First-principles data

Fd-3m Si(100) on C2/m As2Te3(001) was studied in r²SCAN+rVV10, where its work of separation equals 1.46 J/m², its d_min (film–substrate) equals 2.37 Å and its interface dipole equals 0.199 eV.

TaC(100)/HfN(100) was studied in r²SCAN+rVV10, where its work of separation equals 3.95 J/m², its d_min (film–substrate) equals 2.20 Å and its Φ(TaC) − Φ(HfN) equals 1.47 eV.

I-42d AgGaS2(101) on Fd-3m Ge(110) was studied in r²SCAN+rVV10, where its work of separation equals 1.07 J/m², its d_min (film–substrate) equals 2.32 Å and its interface dipole equals 0.282 eV.

Within r²SCAN+rVV10, tetragonal HfO2(100)/rhombohedral InSe(0001), coincidence cell 2 is found to have a work of separation of 0.503 J/m², a d_min (film–substrate) of 3.00 Å and an interface dipole of 0.321 eV.